First-principles data

formula & space group & system & theory & bond distance r_Zr–N (bond with the largest elongation, shear strain 33.2%) [angstrom] & bond distance r_Zr–N (bond with the largest elongation, shear strain 35%) [angstrom] \\
\hline
N1 Zr1 & Fm$\bar{3}$m, no. 225 & under (001)[100] shear, all other stress components relaxed & r²SCAN & 2.601 & 2.653 \\